{"formula": "Ba4CuN3", "sg": "P2/m", "xc": "DFT (r2SCAN)", "density [g/cm³]": 5.01, "energy above competing phases [meV/atom]": 61, "cohesive energy [eV/atom]": 3.82, "states at Fermi level [per eV per atom]": 0.23}
{"formula": "BaGe2Y", "sg": "P21/c, monoclinic", "xc": "DFT (r2SCAN)", "density [g/cm³]": 5.47, "energy above competing phases [meV/atom]": 54, "cohesive energy [eV/atom]": 4.27, "states at Fermi level [per eV per atom]": 0.36}
{"formula": "RuIrSn6", "sg": "P4/n", "xc": "DFT (r2SCAN)", "density [g/cm³]": 9.29, "energy above competing phases [meV/atom]": 52, "cohesive energy [eV/atom]": 4.26, "states at Fermi level [per eV per atom]": 0.34}
{"formula": "FeTe", "sg": "I-4m2", "lab value": "FeTe (P4/nmm): cohesive energy 650 kJ/mol (heats of formation); FeTe (tetragonal, P4/nmm): density 6.8 g/cm³ (298 K)", "xc": "r2SCAN+rVV10", "density [g/cm³]": 5.53, "cohesive energy [eV/atom]": 3.62}
{"formula": "W4Si3", "sg": "I-43d", "xc": "DFT (r2SCAN)", "density [g/cm³]": 13.00, "energy above competing phases [meV/atom]": 268, "cohesive energy [eV/atom]": 6.49, "states at Fermi level [per eV per atom]": 0.29}
{"formula": "LaGaWO6", "sg": "P21/c", "xc": "DFT (r2SCAN)", "density [g/cm³]": 6.38, "energy above competing phases [meV/atom]": 184, "cohesive energy [eV/atom]": 6.12}
{"formula": "Ge3La3Sc", "sg": "Pnma, orthorhombic", "xc": "DFT (r2SCAN)", "density [g/cm³]": 6.12, "energy above competing phases [meV/atom]": 97, "cohesive energy [eV/atom]": 4.80, "states at Fermi level [per eV per atom]": 0.46}
{"formula": "Nd2Pd3Sb4", "sg": "P63/mcm, hexagonal", "xc": "r2SCAN+rVV10", "density [g/cm³]": 8.39, "energy above competing phases [meV/atom]": 150, "states at Fermi level [per eV per atom]": 0.23}
{"formula": "La2Sb4Sr3", "sg": "P63/mmc, hexagonal", "xc": "DFT (r2SCAN)", "density [g/cm³]": 4.82, "energy above competing phases [meV/atom]": 202, "cohesive energy [eV/atom]": 3.80}
{"formula": "BeCTa2", "sg": "P63/mmc, hexagonal", "xc": "DFT (r2SCAN)", "density [g/cm³]": 12.19, "energy above competing phases [meV/atom]": 225, "cohesive energy [eV/atom]": 7.17, "states at Fermi level [per eV per atom]": 0.23}
{"formula": "Al4TaNb3O16", "sg": "Pm", "xc": "DFT (r2SCAN)", "density [g/cm³]": 4.85, "energy above competing phases [meV/atom]": 2, "cohesive energy [eV/atom]": 6.75}
{"formula": "NaSrBe2Ni6ScAl13O36", "sg": "Pm", "xc": "DFT (r2SCAN)", "density [g/cm³]": 4.38, "energy above competing phases [meV/atom]": 36, "cohesive energy [eV/atom]": 5.76}
{"formula": "La2NaO11Ta3", "sg": "Pn-3, cubic", "xc": "DFT (r2SCAN)", "density [g/cm³]": 7.61, "energy above competing phases [meV/atom]": 104, "cohesive energy [eV/atom]": 7.00}
{"formula": "BRu2V", "sg": "P21/c, monoclinic", "case": "no spin", "xc": "DFT (r2SCAN)", "density [g/cm³]": 9.61, "cohesive energy [eV/atom]": 6.21, "states at Fermi level [per eV per atom]": 0.563}
{"formula": "Hf2NiO5", "sg": "P21/c, monoclinic", "xc": "r2SCAN+U", "density [g/cm³]": 8.76, "energy above competing phases [meV/atom]": 51}
{"formula": "LiNbRu2", "sg": "Fm-3m, cubic", "xc": "DFT (r2SCAN)", "density [g/cm³]": 8.95, "energy above competing phases [meV/atom]": 96, "cohesive energy [eV/atom]": 5.27, "states at Fermi level [per eV per atom]": 0.83}
{"formula": "YInSe2", "sg": "R-3m", "xc": "r2SCAN+rVV10", "density [g/cm³]": 5.36, "energy above competing phases [meV/atom]": 33, "cohesive energy [eV/atom]": 4.60}
{"formula": "In2O5Sn", "sg": "Cc, monoclinic", "xc": "r2SCAN+rVV10", "density [g/cm³]": 7.05, "energy above competing phases [meV/atom]": 49, "cohesive energy [eV/atom]": 4.75}
{"formula": "Y2Br3", "sg": "C2/m", "xc": "r2SCAN+rVV10", "density [g/cm³]": 4.70, "energy above competing phases [meV/atom]": -14, "cohesive energy [eV/atom]": 4.39}
{"formula": "Cr3GaGe2Ti3", "sg": "P-62m, hexagonal", "xc": "DFT (r2SCAN)", "density [g/cm³]": 6.35, "energy above competing phases [meV/atom]": 80, "cohesive energy [eV/atom]": 4.27, "states at Fermi level [per eV per atom]": 0.50}
{"formula": "Al4Ge5Pt", "sg": "C2/m, monoclinic", "xc": "DFT (r2SCAN)", "density [g/cm³]": 5.37, "energy above competing phases [meV/atom]": 4, "cohesive energy [eV/atom]": 4.24, "states at Fermi level [per eV per atom]": 0.20}
{"formula": "Mo2O5Zn", "sg": "P21/c, monoclinic", "xc": "DFT (r2SCAN)", "density [g/cm³]": 6.28, "energy above competing phases [meV/atom]": 60, "cohesive energy [eV/atom]": 5.32, "states at Fermi level [per eV per atom]": 0.12}
{"formula": "CrGa4Ge", "sg": "C2/m", "xc": "DFT (r2SCAN)", "density [g/cm³]": 6.05, "energy above competing phases [meV/atom]": 80, "cohesive energy [eV/atom]": 3.13, "states at Fermi level [per eV per atom]": 0.15}
{"formula": "copper(II) selenide", "sg": "P-3m1, trigonal", "lab value": "CuSe (P63/mmc): cohesive energy 603 kJ/mol, or 3.12 eV per atom (heats of formation); CuSe (klockmannite, P63/mmc): density 5.99 g/cm³ (natural mineral)", "xc": "DFT (r2SCAN)", "density [g/cm³]": 6.01, "cohesive energy [eV/atom]": 3.41, "states at Fermi level [per eV per atom]": 0.525}